| Crystal | Space group | System | Method | on-site force constant of Zn along the softest direction [eV/Å²] | on-site force constant of Zn along the intermediate principal axis [eV/Å²] | Zn self-force constant along the stiffest principal axis [eV/Å²] |
|---|---|---|---|---|---|---|
| alpha-Ga2O3 | R-3c | interstitial Zn, charge +2 | HSE | 11.8 | 11.8 | 23.4 |